Simulation summary

Calculations on ScSbS3 (space group R3m) with r2SCAN+rVV10 yield a total magnetic moment per atom of 0.00 Bohr magnetons per atom.